First-principles data

Compound; System; Theory; Remark; O 1s XPS binding energy referred to the vacuum level of the surface before adsorption and calibrated to a single measured peak [eV]; O 1s core-level shift with respect to the substrate line [eV]
SiO2(101) (α-cristobalite, single SiOH: 4.9 nm⁻²); "surface O atom (bonded to Si, and to Si of the adsorbate; level with the adsorbate-free surface's top heavy atom) beside the adsorbed product of the step O-H* + SiH2I2 → O-SiH2I* + HI, adsorption density 0.61 nm⁻²"; HSE06 ΔSCF on r2SCAN+rVV10 geometries; "its lab check passed, but had no case like this; the product may have lower forms"; 538.00; 0.05